| Compound | Symmetry | Functional | Result |
|---|---|---|---|
| TmOs2 | P63/mmc | DFT-r2SCAN | formation energy per atom -0.43 eV per atom |
| Ce2 Np1 Rb2 S6 | C2/m, #12 | r2SCAN+rVV10 | effective valence band density of states (300 K) 8.3e+20 cm^-3; valence-band separation E<sub>v1</sub> − E<sub>v2</sub> within the VBM spin channel 0.00 eV; energy separation between the spin-up and spin-down valence-band maxima 1.97 eV |
| C20H24As2Cl2O4S4 | P-1 | r2SCAN+rVV10 | average QTAIM charge of C 0.18 e; average QTAIM charge of H 0.06 e; average QTAIM charge of As 0.99 e; average QTAIM charge of O -1.16 e; average QTAIM charge of S -0.31 e; average QTAIM charge of Cl -0.54 e |
| C<sub>14</sub>H<sub>14</sub>MnN<sub>10</sub> | P-1, #2 | r2SCAN+rVV10 | stiffness coefficient c<sub>44</sub> 6.5 GPa; stiffness coefficient c<sub>55</sub> 5.7 GPa; stiffness coefficient c<sub>66</sub> 3.8 GPa; stiffness coefficient c<sub>14</sub> 0.4 GPa; stiffness coefficient c<sub>15</sub> 2.8 GPa; stiffness coefficient c<sub>16</sub> -1.9 GPa |